| compound | symmetry | case | functional | remark | result |
|---|---|---|---|---|---|
| CoNiSi2 | Pmn21 | neutral Ni-on-Si antisite (site 1 of 2), under -1.5% of biaxial strain in the (100) plane (on the ordered crystal's own axes), 32-atom cell, from the pure elements | DFT-PBEsol | - | ΔEf 2.80 eV |
| Ga3AlP3As | P3m1 | - | DFT-HSE06 | - | theoretical maximum gap around the Fermi energy 1.938 eV; theoretical electronic gap between occupied and empty levels 1.938 eV |
| Hg2Zn3S5 | - | (11-20)-oriented film, ≈8-Å-thick layer with the outermost S substituted by Se, indices in the ordered crystal's lattice basis | PBE0@PBE | - | electron affinity (EA) 3.70 eV |
| Li2HfWO6 | R3 | Pt on the Li site (3-fold site), 1 out of 8 | DFT-PBEsol | doubtful: it includes the strain energy of another functional's geometry | ΔE_sub 6.89 eV |
| HgZnSSe | R3m | neutral S vacancy, 28-atom cell, from the pure elements | DFT-PBEsol | - | ΔEf 1.74 eV |
| rock-salt SrTe | - | - | DFT-PBEsol | - | E_f -1.73 eV per atom |
| GaAlPSb | R3m | neutral Al-on-P antisite, 28-atom cell, from the pure elements | DFT-PBEsol | - | ΔEf 1.99 eV |
| LiBeAs | P4/nmm | (100) surface plane, d_slab = 5.6 Å | HSE06@PBE | - | theoretical smallest valence-to-conduction band gap at the same k-point 1.348 eV |